Formula  Symmetry  Method  Remark  ΔH_f [eV atom⁻¹]
tetragonal CHfNZr  I-4m2  PET-OMat-S (machine-learned potential)  -  -1.44
rhombohedral strontium tin lead oxide Sr8SnPbO12  R-3  DFT (LDA)  -  -2.73
Sr2Cu3S3O2  Imm2  DFT (LDA)  -  -1.29
rhombohedral intermetallic CaAg2Ga  R-3m  DFT-r2SCAN  -  -0.25
Cd3S2Se  C2/c  BLYP  doubtful: it includes the strain energy of another functional's geometry  -0.51
tetragonal SSiY2  I4_1/amd  WC  -  -1.50
orthorhombic Al3Au2NiSc2Zr  Amm2  r2SCAN+rVV10  -  -0.77
hexagonal calcium gold indium germanide Ca3AuIn3Ge2  P-62m  DFT-PBEsol  -  -0.63
MgSc2B6  P6/mmm  WC  doubtful: it includes the strain energy of another functional's geometry  -0.69
rhombohedral intermetallic ScPd3Au3  R-3  DFT (LDA)  doubtful: it includes the strain energy of another functional's geometry  -0.47
Cr5Ir  P4/mmm  SevenNet-l3i5 (machine-learned potential)  -  -0.05
rhombohedral gold tin antimonide AuSn2Sb  R3m  BEEF-vdW  doubtful: it includes the strain energy of another functional's geometry  0.01